formula & space group & case & method & remark & result \\
\hline
δ-molybdenum mononitride & P63mc, #186 & molybdenum-site palladium (Pd_Mo) (site 1 of 2), substituted fraction x = 1/16 & HSE06 hybrid DFT & - & density of electronic states g(E) within roughly 0.4 eV on either side of the Fermi level 0.245 states/eV per atom \\
Zr2TiTe6 & - & neutral tellurium vacancy (V_Te) (next to 2 Ti and 1 Zr) in a sheet, 27-atom host supercell, chemical potentials taken from the elemental phases & r2SCAN+SOC & doubtful: it includes the strain energy of another functional's geometry & E_f 2.04 eV \\
(11-20)-oriented YPtP surface & P-6m2, #187 & thickness t = 12.2 Å & PET-MAD-S 1.6 (machine-learned potential) & - & surface energy 1.52 J/m^2 \\
(100)-oriented BaAgSn surface & P4/nmm, #129 & thickness t = 4.9 Å & DFT (PBEsol) & - & surface energy 0.62 J/m^2 \\
D019 Ti3Sn & P63/mmc, #194 & tin-site lead (Pb_Sn), substituted fraction x = 1/6 & DFT (PBEsol) & - & substitution energy E_sub 0.95 eV \\
(11-20)-oriented ordered MgSe0.5Te0.5 surface & R-3m, #166 & thickness t = 6.0 Å & HSE06 hybrid DFT & - & theoretical direct gap Eg,dir 0.617 eV \\
(100)-oriented Na2CdTiO4 surface & I-4, #82 & thickness t = 12.7 Å & DFT-LDA & doubtful: it includes the strain energy of another functional's geometry & surface energy 0.99 J/m^2 \\
CaLa2Te3 & P-3m1 & - & v2-sregTM & - & density of electronic states g(E) within roughly 0.2 eV on either side of the Fermi level 0.460 states/eV per atom \\